crystal  space group  case  theory  remark  result
fluorinated monoclinic HfO2(001), with 7.6 bridging F per nm²  -  Cl atom (bonded to Mo, and to Hf of the surface) of intact adsorbed MoO2Cl2, coverage 0.95 per nm²  PBEsol ΔSCF on r2SCAN+rVV10 geometries  not checked against measurements; one of several forms of this termination; the surface is metastable, as it has a lower form; partly dissociated, with a bond stretched by over 18%  EB(Cl 2p3/2) − EB(Cl 2p3/2, Cl bonded to Mo in MoO2Cl2 gas) -2.14 eV
wurtzite gallium(III) nitride  -  Si replacing N, total spin moment of 1 μB in the +4 charge state and 0 μB in the +3 charge state, with a metastable structure in the +4 charge state  HSE06 hybrid DFT  it has rearranged away from the named sites; one charge is never the lowest (negative U); the same atoms are lower as another defect; an unsure charge correction  (+4/+3) thermodynamic transition level above the valence band edge 0.65 eV; (+4/+3) thermodynamic transition level below the conduction band edge 2.56 eV
CoSi2  Fm-3m  free-standing 0.71 nm thick (100) film, 5 atomic layers, both faces Si-terminated, with 7.1 N atoms/nm² adsorbed in an ordered layer on the top face  r2SCAN meta-GGA  -  relaxed d_1,2 (top layer = 1) 1.142 angstrom; relaxed d_2,3 (top layer = 1) 1.418 angstrom; relaxed d_3,4 (top layer = 1) 1.295 angstrom
hydroxylated wurtzite ZnO(0001) (5.6 bridging OH/nm²)  -  surface Zn atom (bonded to 3 O, and to N of the adsorbate; 1.1 Å below the adsorbate-free surface's top heavy atom) beside the adsorbed product of the step O-H* + Zr(NMe2)4 → O-Zr(NMe2)3* + HNMe2, adsorbate coverage of 0.92 per nm²  HSE06 ΔSCF on r2SCAN+rVV10 geometries  its lab check passed, but had no case like this; the slab has an unscreened polarization field; the slab's own field lowers the top's lines by roughly 0.2 eV against the substrate's; its calibration, in a metal, may not carry over; the product may have lower forms  Zn 2p3/2 binding energy (referenced to the vacuum level of the adsorbate-free surface, calibrated to one measured line) 1024.27 eV